Simulation summary

Li<sub>2</sub>AuGa<sub>2</sub> (R-3m) / r²SCAN / λ⟨ω²⟩: 158 meV² / r2SCAN logarithmically averaged phonon energy ħω_log: 13.9 meV
SrAl<sub>2</sub>Si<sub>2</sub> (P-3m1) / GGA-PBEsol / λ⟨ω²⟩: 158 meV² / logarithmic average phonon frequency ω<sub>log</sub>: 20.3 meV
ZrCuSiAs (P4/nmm) / GGA-PBEsol / λ⟨ω²⟩: 147 meV² / logarithmic average phonon frequency ω<sub>log</sub>: 25.2 meV
PbNbS<sub>2</sub> (P6<sub>3</sub>/mmc) / GGA-PBEsol / λ⟨ω²⟩: 144 meV² / logarithmic average phonon frequency ω<sub>log</sub>: 13.1 meV